At the LC-ωPBE-D3(BJ)/SMD//B3LYP-D4 level, the aqueous oxidation of the Si-Si bond of SiF3-SiH2BH3⁻ (a cluster model of boron-doped silicon) by peracetic acid (3 additional explicit water molecules, 1 M etchant, stepwise oxidation) (remark: this method missed its lab check) shows a maximum Gibbs energy rise from the reactants or any minimum to a later transition state at 25 °C of 84.0 kJ/mol and a per-bond log10 TST rate (rate in s⁻¹) for 1 M etchant at T = 25 °C of -1.9. At the rev-vdW-DF2 level, the reaction MoCp(CO)2(NO)* + O* → Mo(cyclo[CCHCHCHCH])(CO)2(NO)* + OH* on Mo(321) precovered with 10.8 O per nm² (1.67 nm² of surface per periodic cell) shows a r(C···H) of the scissile bond in the transition structure of 1.61 Å, a H-O separation at the saddle point for the nascent bond of 1.22 Å, an imaginary frequency of the transition state (magnitude, rigid slab) of 1463 cm-1, a transition-state net Bader charge of the adsorbate of -3.76 e and a zero-point energy correction to the forward activation energy of -0.19 eV. According to HSE06-D3(BJ), the band of the O-H stretch of weakly hydrogen-bonded OH bonded to Si (one mode per cell) at the reacting site before the step O-HfCl3* + H2 → O-HfHCl2* + HCl (earlier: HfCl4 binds at O-H and loses Cl as HCl) on (101) surface of α-cristobalite SiO2 with 4.9 Q³ silanols/nm² (cell covering 1.6 square nanometres) (remark: not checked against measurements) has an integrated IR absorption intensity per cell, polarised along the surface normal of 81 km/mol. At the CCSD(T)//ωB97X-D3(BJ) level, the reaction Ru(CO)3(PH3)(g) + e⁻ → Ru(CO)3⁺(g) + PH3(g) + 2e⁻ (remark: not checked against measurements; a large triples correction) shows a 0 K thermochemical threshold energy of 9.13 eV. According to PBE0-D3(BJ)/SMD//B3LYP-D4, water attack on cluster-modeled Sc2O3 (Sc(OH)2(H2O)-OSc(OH)2(H2O)) with Sc-O bond rupture in aqueous solution (3 extra explicit H2O, pure water, hydrolysis reaction) (remark: this method missed its lab check; the change with temperature is unreliable; the metal has fewer neighbors than in many solids, so may react far more easily than its film; the metal may hold too few waters; ωB97M-V's barriers on metals are below measured ones; forms with a further bridge, which can be much lower, were left out) has a log10 of the Eyring rate constant per bond (s⁻¹) in pure water at 80 °C of 8.5 and a log10 of the Eyring rate constant per bond (s⁻¹) in pure water at 160 °C of 9.1. At the ωB97M-V/SMD//B3LYP-D4 with 12 explicit outer waters level, the aqueous [Ce(C9H6NO)(H2O)6]²⁺ ion (square antiprismatic, doublet, ligand bound by 1 phenolic O and 1 ring N; ligand, in any protonation state: 8-hydroxyquinolinate) shows a total IAO charge on the outer water molecules of 0.25 e. At the HSE06 hybrid DFT level, the N_C–S_C complex in carbon [Fd-3m] (charge 0, spin 1/2, about Cs symmetry, nucleus: C with 4 C at 1.53 to 1.58 Å, 2.95 Å from the atom with the most spin, mean of 2 alike) (remark: this charge is never the stable one) shows a ¹³C hyperfine tensor eigenvalue with the smallest absolute value of 48.5 MHz, an intermediate-magnitude principal value of the ¹³C hyperfine tensor of 49.0 MHz, a ¹³C hyperfine tensor eigenvalue with the largest absolute value of 51.4 MHz and a core-polarization correction to the ¹³C Fermi-contact hyperfine coupling of 0.79 MHz. At the r2SCAN meta-GGA level, Ge_i migration in rhombohedral lanthanum aluminate (path: the lowest for long-range travel along one line, charge +4) (remark: rough, as the host's stress is far from linear; a rival form or path lies close; not checked against measurements) shows an E_m(ΔV/V_0 = -1.5%, hydrostatic strain) of 1.536 eV, an E_m(ΔV/V_0 = +1.5%, hydrostatic strain) of 1.340 eV and an activation energy for migration under +2% biaxial strain in the (001) plane of 1.251 eV. At the r2SCAN meta-GGA level, Re at the Σ5 (210)[001] symmetric tilt grain boundary in bcc W (one solute atom per 0.90 nm²) (remark: not checked against measurements) shows a surface segregation energy from a substitutional site in bulk W, solute left at its as-cleaved site (negative if bound) of -0.40 eV. According to r2SCAN meta-GGA, a Ga atom (bonded to 4 O; 1.73 Å from the defect) at an O vacancy (charge +2; the missing O was bonded to 1 In and 2 Ga; nearest metals Ga at 1.7 Å, In at 2.3 Å, Ga at 2.9 Å, Ga at 3.0 Å and In at 3.5 Å) in amorphous InGaZnO_x (In/Ga/Zn molar ratio 3/2/1) (remark: such values missed their lab check; a learned potential made the glass) has a ⁷¹Ga NMR quadrupolar coupling parameter C_Q of -8.9 MHz and an asymmetry parameter of the nuclear quadrupole interaction of 0.83. According to optB88-vdW on rev-vdW-DF2 geometries, an ordered monolayer of the phosphonic acid C2H7O3P (R-PO(OH)2 → RPO3H* + ½ H2, R = ethyl) on clean Rh(111) (remark: not checked against measurements; a small difference, which magnifies errors) has an energy change per molecule added on taking the packing density from 3.22 to 4.02 per nm² (negative if energy is released) of -2.0 eV and an energy change per molecule added on taking the packing density from 4.02 to 4.60 per nm² (negative if energy is released) of -1.1 eV. At the r2SCAN+rVV10//rev-vdW-DF2 level, CH3CH* + O* → CH3C* + OH* on Pt(111) (remark: the same calculation in rev-vdW-DF2 missed its lab check; the path may rise further; only an estimate, as no saddle converged) shows an E_a relative to separately adsorbed reactants of 1.27 eV.